Computed values

DFT-HSE06 run on ferroelectric orthorhombic HfO2, Al replacing Hf complexed with Y replacing Hf (Al_Hf–Y_Hf), charge -1, spin 1/2, about C1 symmetry, nucleus: O with 2 Hf at 2.05 to 2.09 Å and 1 Y at 2.13 Å, 2.93 Å from the atom with the most spin (remark: this charge is never the stable one; the electron may be partly the host's own; the sign means little, as η is near 1) finished: eQV_zz/h at the ¹⁷O nucleus = 1.52 MHz, η = 0.93